{"compound": "monoclinic HfO2", "system": "Sr atom occupying a Hf lattice site (Sr_Hf), spin magnetic moments of 0 and 1 μB in charge states 0 and -1, respectively, metastable in charge state -1", "method": "hybrid DFT (HSE06)", "remark": "one charge is never the lowest (negative U); such values missed their lab check", "E(q = -1, Req of q = 0) − E(q = -1, Req of q = -1) [eV]": 4.07}